Compound, Symmetry, System, Functional, Remark, Result
MnAuO₃, "P1̄, no. 2", "H_O defect (next to 1 Au and 2 Mn), 1 of 18 replaced", GAM, not the ground state, total spin moment per cell 25 Bohr magnetons; maximum site-projected spin moment 4.343 Bohr magnetons
ordered Ga₀.₃₇₅Al₀.₆₂₅P₀.₅As₀.₅, "R3m, no. 160", "Va_As⁰ defect (next to 1 Al and 3 Ga), calculated in a cell of 48 atoms", DFT (r2SCAN), doubtful, total spin moment per cell 1 Bohr magnetons; maximum site-projected spin moment 0.121 Bohr magnetons
Rb₂PdH₄, "P4₂/mnm, no. 136", "Au_Pd defect, 1 of 8 replaced", DFT (r2SCAN), -, total spin moment per cell 1 Bohr magnetons; maximum site-projected spin moment 0.029 Bohr magnetons
Ba₃Mn₃Zn₃Se₈S, "Cm, no. 8", large pair separation, DFT (LDA), not the ground state, total spin moment per cell 30 Bohr magnetons; maximum site-projected spin moment 4.562 Bohr magnetons
ordered CuGa₀.₅Al₀.₅O₂, "Pmma, no. 51", "Cu_Ga⁰ defect, calculated in a cell of 32 atoms", M08-HX, -, total spin moment per cell 2 Bohr magnetons; maximum site-projected spin moment 1.079 Bohr magnetons
MgPt3O8, R-3m, "neutral Cu interstitial, 48-atom cell", DFT (LDA), doubtful, total spin moment per cell 0.078 Bohr magnetons; maximum site-projected spin moment 0.004 Bohr magnetons
sphalerite ZnTe, -, "As_Zn defect, 1 of 27 replaced", BEEF-vdW, "doubtful: the moment doesn't fit the electron count, so bands are partly filled on this k-mesh", total spin moment per cell 0.748 Bohr magnetons; maximum site-projected spin moment 0.174 Bohr magnetons
Al4PAsSb2, P3m1, "neutral P vacancy, 32-atom cell", hybrid DFT (HSE06), doubtful, total spin moment per cell 0.499 Bohr magnetons; maximum site-projected spin moment 0.037 Bohr magnetons
trigonal GeSb₄Te₇, -, "Ni_Ge defect, 1 of 4 replaced", rVV10, -, total spin moment per cell 2 Bohr magnetons; maximum site-projected spin moment 0.993 Bohr magnetons
ordered Cd₀.₇₅Zn₀.₂₅S₀.₅Se₀.₅, "Amm2, no. 38", "Va_Cd⁰ defect (next to 4 S and 2 Se), calculated in a cell of 32 atoms", DFT (r2SCAN), "doubtful: the moment doesn't fit the electron count, so bands are partly filled on this k-mesh", total spin moment per cell 0.905 Bohr magnetons; maximum site-projected spin moment 0.231 Bohr magnetons
Na₂LiScCl₆, "R3, no. 146", "Va_Cl⁰ defect (site 2 of 2), calculated in a cell of 40 atoms", DFT (LDA), -, total spin moment per cell 0.998 Bohr magnetons; maximum site-projected spin moment 0.382 Bohr magnetons
wurtzite-derived Mg₂PN₃, -, "Au_P defect, 25% Au doping", WC, -, total spin moment per cell 1.979 Bohr magnetons; maximum site-projected spin moment 0.455 Bohr magnetons
Fe₂GaSi, "P4/mmm, no. 123", "Zn_Si defect, 1 of 8 replaced", DFT (PBEsol), doubtful, total spin moment per cell 3.557 Bohr magnetons
ordered In₀.₅Ga₀.₃₇₅Al₀.₁₂₅As, "Pm, no. 6", "Va_In⁰ defect (site 3 of 4), calculated in a cell of 32 atoms", DFT (r2SCAN), -, total spin moment per cell 0.926 Bohr magnetons; maximum site-projected spin moment 0.333 Bohr magnetons
HCrO2, Cc, "neutral H interstitial, 32-atom cell", DFT (PBEsol), doubtful: it relaxed to a cell whose proportions differ from the given one's by over 8%, total spin moment per cell 0.626 Bohr magnetons; maximum site-projected spin moment 2.494 Bohr magnetons
ordered Ge₁.₅Si₁.₅N₄, "R3, no. 146", "In_Ge defect, 1 of 6 replaced", DFT (PBEsol), -, total spin moment per cell 0.999 Bohr magnetons; maximum site-projected spin moment 0.123 Bohr magnetons
YAlO3, Pnma, "Se substituting for Al, 1 in 8", BEEF-vdW, -, total spin moment per cell 1 Bohr magnetons; maximum site-projected spin moment 0.443 Bohr magnetons
Cu₂SiO₃, "Cmc2₁, no. 36", "Ga_Si defect, 1 of 6 replaced", HLE16, -, total spin moment per cell 1 Bohr magnetons; maximum site-projected spin moment 0.103 Bohr magnetons
Sr₂NiH₅, "I4mm, no. 107", "Srᵢ⁰ defect, calculated in a cell of 32 atoms", DFT (PBEsol), doubtful, total spin moment per cell 1.125 Bohr magnetons
thortveitite (Sc₂Si₂O₇), -, "Cr_Si defect, 1 of 8 replaced", DFT (r2SCAN), -, total spin moment per cell 2 Bohr magnetons
CaZn₃F₈, "Cm, no. 8", "Fᵢ⁰ defect, calculated in a cell of 36 atoms", DFT (r2SCAN), doubtful, total spin moment per cell 1 Bohr magnetons
CaPtF6, R-3, "Lu substituting for Ca, 1 in 4", r2SCAN+D3(BJ)-ATM, -, total spin moment per cell 1 Bohr magnetons; maximum site-projected spin moment 0.215 Bohr magnetons
Ga2S2Te, I41md, "Ta substituting for Ga, 1 in 16", r2SCAN+D3(BJ), -, total spin moment per cell 2 Bohr magnetons; maximum site-projected spin moment 1.001 Bohr magnetons
BaMo2F8, Immm, "neutral F vacancy (site 1 of 3), 33-atom cell", DFT (PBEsol), not the ground state, total spin moment per cell 19 Bohr magnetons; maximum site-projected spin moment 1.983 Bohr magnetons
RbBaRhF₆, "F4̄3m, no. 216", "Ca_Rb defect, 1 of 4 replaced", DFT (r2SCAN), -, total spin moment per cell 1 Bohr magnetons; maximum site-projected spin moment 0.197 Bohr magnetons
ZrCo2Zn, Fm-3m, "neutral Co-on-Zr antisite, 32-atom cell", DFT (PBEsol), doubtful: two programs disagree under PBEsol, total spin moment per cell 3.529 Bohr magnetons
Li₆UO₆, "R3̄m, no. 166", "F_O defect, 1 of 24 replaced", rVV10+U, -, total spin moment per cell 1 Bohr magnetons; maximum site-projected spin moment 0.830 Bohr magnetons
zircon-type YVO₄, -, "Sn_V defect, 1 of 6 replaced", LDA+U, -, total spin moment per cell 0.965 Bohr magnetons; maximum site-projected spin moment 0.136 Bohr magnetons
CsPSSe₂, "Immm, no. 71", "Bi_Se defect, 1 of 16 replaced", DFT (LDA), -, total spin moment per cell 1 Bohr magnetons; maximum site-projected spin moment 0.802 Bohr magnetons
NaSr2LaS4, P2/m, "neutral Sr vacancy (site 2 of 2), 32-atom cell", BLYP, -, total spin moment per cell 2 Bohr magnetons; maximum site-projected spin moment 0.381 Bohr magnetons
Sn₄PtS₁₀, "P3̄m1, no. 164", "Sb_S defect (site 3 of 5), 1 of 30 replaced", DFT (PBEsol), "doubtful: the moment doesn't fit the electron count, so bands are partly filled on this k-mesh", total spin moment per cell 0.750 Bohr magnetons; maximum site-projected spin moment 0.284 Bohr magnetons
CaZrV₂O₈, "I4̄m2, no. 119", "Hf_V defect (site 1 of 2), 1 of 6 replaced", DFT (r2SCAN), -, total spin moment per cell 1 Bohr magnetons; maximum site-projected spin moment 0.113 Bohr magnetons